{"formula": "Sb/Ta(110), single adatom at a close-packed step", "xc": "RPBE", "energy at the step's foot relative to the terrace [eV]": -0.614}
{"formula": "a single Mn adatom at a close-packed step of Al(100)", "xc": "PBEsol", "remark": "the adatom is metastable, as it's lower once it enters or rearranges the surface", "energy at the step's foot relative to the terrace [eV]": -0.332}